Calculated properties

According to PET-OMAD-S (machine-learned potential), Sn2Si7Ge (Cm) has a ΔHf of 0.1 eV atom⁻¹.